Simulation summary

AgAlSiSe4 (space group I-4); HSE; calculated E_g: 2.91 eV
ZnIn₄P₄S (space group R3m), (11-20)-oriented surface, 8.2 Å thick; GGA-PBEsol; calculated E_g: 1.27 eV
Ba4Sr4Cu3AgSb4 (space group P-43m); revPBE0; calculated E_g: 1.07 eV
Bi₂In₃SbTe₉ (space group Cm), atomically thin sheet, thickness of 2 layers; HSE06+D3; calculated E_g: 0.46 eV
ordered Cd₀.₈Zn₀.₂S (space group I-4); HSE; calculated E_g: 2.28 eV
BeCd2SeTe2 (space group I-4m2); HSE; calculated E_g: 1.79 eV
cobalt silicide Co₈Si (space group I4/mmm), (110)-oriented surface, 10.4 Å thick; r²SCAN; calculated E_g: 0.00 eV
Sr3Co2O4Cl2 (space group I4/mmm); PBEsol+DMFT; calculated E_g: 1.78 eV
CaZr₄Zn₅ intermetallic (space group P4/mmm), (101)-oriented surface, 6.6 Å thick; AM05; calculated E_g: 0.00 eV
CoPSe (space group Pca2₁), (100)-oriented surface, 11.0 Å thick; HSE; calculated E_g: 1.00 eV
ScPd2Ga (space group P63/mmc), (11-20) surface, 10.6 Å film; r²SCAN+D3(BJ); calculated E_g: 0.00 eV
Cu2SiS2Se (space group Imm2), (010) surface, 11.0 Å film; mBEEF; calculated E_g: 0.78 eV